Simulation summary

TaNb2N3 [P-6m2] by DFT (PBEsol) (remark: doubtful) → density of states within about 0.2 eV of the Fermi energy 0.092 states/eV per atom
NbTaGe2 [P-6m2] by DFT (PBEsol) → density of states within about 0.2 eV of the Fermi energy 0.878 states/eV per atom, ⟨vF⟩ 3.749 10⁵ m/s, elastic stiffness c11 148.6 GPa, elastic stiffness c12 160.9 GPa, elastic stiffness c13 19.27 GPa, elastic stiffness c33 401.7 GPa
D022 NbPd3 [I4/mmm] by DFT (r2SCAN) → density of states within about 0.2 eV of the Fermi energy 0.442 states/eV per atom, ⟨vF⟩ 4.828 10⁵ m/s
TaGe [P63/mmc] by DFT (r2SCAN) → density of states within about 0.2 eV of the Fermi energy 0.832 states/eV per atom
AlB2-type yttrium diboride, +1.5% (10-10) biaxial strain by DFT (PBEsol) → density of states within about 0.2 eV of the Fermi energy 0.339 states/eV per atom, ⟨vF⟩ 5.973 10⁵ m/s, polarization-averaged intraband plasma energy 5.237 eV, ρ × λ (directional average) 11.30 10⁻¹⁶ Ω m², strain energy Es 6.962 meV/atom, mean biaxial stress (tension positive) 6.029 GPa
hexagonal tungsten mononitride [P-6m2] by DFT (PBE) → density of states within about 0.2 eV of the Fermi energy 0.496 states/eV per atom, ⟨vF⟩ 7.272 10⁵ m/s
L12 HfAl3 [Pm-3m] by LAK (remark: doubtful) → density of states within about 0.2 eV of the Fermi energy 0.441 states/eV per atom, ⟨vF⟩ 7.961 10⁵ m/s
TaRu2Al [P4/mmm] by DFT-LDA → density of states within about 0.2 eV of the Fermi energy 0.222 states/eV per atom, ⟨vF⟩ 4.941 10⁵ m/s
beryllium [P63/mmc], uniaxial [0001] strain of -1.2% by DFT-LDA → density of states within about 0.2 eV of the Fermi energy 0.062 states/eV per atom, polarization-averaged intraband plasma energy 5.809 eV, intraband plasma energy for polarisation parallel to the basal plane 6.210 eV, free-carrier plasma energy in the c direction 4.911 eV, ρ × λ (directional average) 18.30 10⁻¹⁶ Ω m², resistivity–mean free path product in the basal plane 16.45 10⁻¹⁶ Ω m²
rock-salt lanthanum monosulfide, +3% biaxial strain in (001), no Poisson relaxation by DFT (r2SCAN) → density of states within about 0.2 eV of the Fermi energy 0.609 states/eV per atom, ⟨vF⟩ 6.630 10⁵ m/s, polarization-averaged intraband plasma energy 5.510 eV, intraband plasma energy for polarisation parallel to the basal plane 5.404 eV, free-carrier plasma energy in the c direction 5.715 eV, ρ × λ (directional average) 11.93 10⁻¹⁶ Ω m²
face-centered cubic iridium, under 4 GPa by DFT (r2SCAN) → density of states within about 0.2 eV of the Fermi energy 0.879 states/eV per atom, ⟨vF⟩ 8.183 10⁵ m/s
rock-salt scandium antimonide by DFT (r2SCAN) → density of states within about 0.2 eV of the Fermi energy 0.146 states/eV per atom, polarization-averaged intraband plasma energy 2.625 eV, ρ × λ (directional average) 50.12 10⁻¹⁶ Ω m²
SnNaSi [P4/nmm], at the lattice parameters of NaAlSi by PW91 → density of states within about 0.2 eV of the Fermi energy 0.417 states/eV per atom
NiCuSn2 [P-3m1] by DFT (PBE) → density of states within about 0.2 eV of the Fermi energy 0.407 states/eV per atom, ⟨vF⟩ 8.375 10⁵ m/s
platinum monogermanide [P63/mmc] by revPBE → density of states within about 0.2 eV of the Fermi energy 0.433 states/eV per atom, ⟨vF⟩ 7.888 10⁵ m/s
A15 V3Ge by DFT-LDA → density of states within about 0.2 eV of the Fermi energy 1.516 states/eV per atom